DFT results

1. surface product of Mo(NMe2)4 + O-H* → O-Mo(NMe2)3* + NHMe2 on a-Al2O3 with 7.2 OH sites per square nanometer, reaction Mo(NMe2)3* + H2 → MoH(NMe2)2* + HNMe2, supercell area 1.11 nm², p_gas = 10 Pa: transition-state theory on rev-vdW-DF2//r2SCAN+rVV10 (remark: not checked against measurements; a spin crossing wasn't calculated; a structure isn't fully relaxed; one patch of a glass that a learned potential made; the path was followed in a higher electronic state; the precursor's own reaction is doubtful; the slab has a lower form) log10 of the reverse rate constant in s⁻¹ at 250 °C 5.7, log10 γ (γ = reaction probability per collision) at 250 °C -8.6
2. aqueous-phase scission of the germanium–silicon bond in GeH(OH)2-SiH3 (a molecular model for SiGe) by the OH⁻ ion, 3 extra explicit H2O, [etchant] = 1 M, associative pathway: DLPNO-CCSD(T)/CBS//B3LYP-D4 plus ωB97M-V/SMD solvation (remark: this method missed its lab check) ΔG(separated reactants → product complex) at 25 °C -22.6 kJ mol⁻¹
3. aqueous cleavage of the Si-O bond of SiH-O at a corner of the cage Si4O6, whose other corners bear H (a cluster model of hydrogen silsesquioxane) by OH⁻, 3 extra explicit H2O, [etchant] = 1 M, associative pathway: ωB97M-V/C-PCM//B3LYP-D4 (remark: this method missed its lab check) Gibbs free energy of association of the separated reactants into the reactant complex at 25 °C 43.9 kJ mol⁻¹, free-energy difference at 25 °C (first intermediate, an adduct, minus separated reactants) 31.2 kJ mol⁻¹, ΔG(separated reactants → adduct Int2) at 25 °C -35.5 kJ mol⁻¹, ΔG‡ for Si-O bond cleavage via TS3 measured from the separated reactants at 25 °C -27.6 kJ mol⁻¹, ΔG(separated reactants → product complex) at 25 °C -93.3 kJ mol⁻¹
4. isolated Pb adatom on free-standing graphene containing a Stone-Wales defect: rev-vdW-DF2 on r2SCAN+rVV10 geometries (remark: the same calculation in r2SCAN+rVV10 missed its lab check) depth of the deepest binding site below the free-atom energy (positive if bound) 1.22 eV, energy at the top of the pass-through barrier, relative to the atom far from the sheet 7.16 eV, energy at the global minimum site vs. adatom on the pristine sheet -0.75 eV, relative energy of the pass-through transition state (zero: adatom on pristine sheet) 7.63 eV
5. amorphous In-Ga-Zn oxide (In:Ga:Zn = 1:3:6), Zn atom (bonded to 4 O; 2.41 Å from the defect) at interstitial H (charge +1; as a hydroxyl; nearest metals Zn at 2.2 Å, Zn at 2.4 Å, Zn at 2.4 Å, Ga at 2.6 Å and Zn at 2.8 Å): DFT-r2SCAN (remark: such values missed their lab check; a learned potential made the glass; includes a lasting rearrangement of the glass) electric quadrupole interaction constant C_Q(⁶⁷Zn) 14.9 MHz, quadrupolar asymmetry 0.83
6. Cu [Fm-3m], cleavage through a sheet of Ni on Cu sites in the (111) plane, 4.52 Ni per nm² or 1 per 4 primitive cells of the plane, neutral cell, cut between atomic planes 2.06 Å apart: PBEsol on rescaled r2SCAN geometries (remark: not checked against measurements) change in unrelaxed cleavage energy per Ni atom with respect to the pristine crystal 0.27 eV, critical stress σ_c for rigid cleavage, estimated at the r²SCAN peak-stress opening 25.6 GPa, relative change in maximum cleavage stress with respect to the pristine crystal, estimated at the separation where the r²SCAN traction peaks 8.1 %
7. wurtzite ZnO [P63mc, No. 186], B replacing Zn, charge state +1, free-carrier scattering neglected, defect concentration 1 × 10²⁰ cm⁻³: PBEsol (partly with r2SCAN force constants) + T-matrix and Boltzmann transport (remark: the same calculation in r2SCAN missed its lab check on dopants that give free carriers; the longest shear waves are probably too slow) average phonon-defect scattering rate at 0.5 THz due to the mass difference only 0.0085 ns⁻¹, average phonon-defect scattering rate at 1 THz due to the mass difference only 0.12 ns⁻¹
8. Si(111), with one H on each top Si atom, etch step (*Si)GeH(OH)2 → *SiH + Ge(OH)2(g) (Ge(OH)2 leaving), 1.15 nm² cell: ωB97M-V//r2SCAN+rVV10 with a CCSD(T) cluster correction (remark: r2SCAN+rVV10 missed its lab check on desorption) ΔE_r for forming the separated products 0.68 eV, energy of the desorbed gaseous product relative to its adsorbed state 0.21 eV
9. gas-phase dissociation InMe(CF3)⁻ → In(CF3)⁻ + CH3: ωB97M-V//ωB97X-D3(BJ) (remark: not checked against measurements) fragmentation energy at 0 K 2.30 eV
10. an isolated pair of neutral Zr and Au atoms, lowest electronic state found, spin-unrestricted: scalar-relativistic ωB97M-V (remark: unlike r2SCAN's) N↑ − N↓ at 0.6 Å separation 3, N↑ − N↓ at 0.7 Å separation 1, N↑ − N↓ at 0.9 Å separation 1, N↑ − N↓ at 2 Å separation 1
11. α-TeO2 [P41212], P on Te's site: r2SCAN with HSE06 band edges (remark: this method missed its lab check) most positive stable charge 1 e, lower limit of the stable charge states -1 e
12. NH2NH adsorbed on a (0001) ruthenium surface already carrying 1.9 ethylcyclopentadienyl ligands per square nanometer, periodic surface cell of 1.59 square nanometres: RPBE//rev-vdW-DF2 (remark: the same calculation in rev-vdW-DF2 missed its lab check on clean surfaces) ΔE_f [NH3(g)/H2(g) reference] 1.62 eV